Computed values

Formula, Symmetry, Case, Method, Remark, Result, expt.
Nb4GeC3, P63/mmc, -, PET-OMAD-S (machine-learned potential), -, c44 155.2 GPa; νH 0.268; vL (polycrystal) 6.749 km s⁻¹; S-wave velocity of the polycrystalline material 3.798 km s⁻¹; θD from the mean sound velocity 541.6 K, -
Y3Au4As4, Immm, -, r2SCAN, -, formation energy per atom -0.74 eV atom⁻¹, -
Ti2VNi3, R-3m, in the unit cell of Zr2VNi3, LDA, -, calculated energy band gap 0.00 eV, -
Co2PtNi2Al5, P4mm, "ordering with P4mm symmetry, 27% of pairs unlike", mBEEF, -, calculated energy band gap 0.00 eV, -
AgAsF4, P4/mmm, -, RS-DDH, -, calculated energy band gap 4.13 eV, -
MnAl2TiO6, R3, -, HISS, not the ground state, direction-averaged hole mass mh (harmonic mean) 1.867 m0; largest local spin magnetic moment μ_spin 4.345 Bohr magnetons, -
A15 Mo3Ge, -, pressurized to 1.5 GPa, LAK, -, average DOS within approximately ±0.2 eV of the Fermi level 0.478 states/eV per atom, -
Ag6SnSO8, I41/amd, "(110) biaxial strain, ε = +1%", PBEsol, -, volume 14.2 Å³/atom, -
Ba2CoPtN, P4/mmm, -, LDA, -, average DOS within approximately ±0.4 eV of the Fermi level 0.551 states/eV per atom; largest local spin magnetic moment μ_spin 0.546 Bohr magnetons, -
Cd3Mg3S2Se4, P3m1, [11-20] axis strained uniaxially by -3%, HSE06, -, conduction-band effective mass 0.19 m0, -
YCo2As2, I4/mmm, -, r2SCAN, -, magnetic moment per atom 0.35 μB/atom, -
Ag2Se (disilver selenide), Cmcm, -, r2SCAN, -, direction-averaged hole mass mh (harmonic mean) 0.400 m0; Voigt–Reuss–Hill shear modulus 8.65 GPa; Young's modulus (Voigt–Reuss–Hill average) 23.49 GPa; νH 0.358; vL (polycrystal) 2.342 km s⁻¹, Ag2Se (P212121): hole mass = 0.54 m_e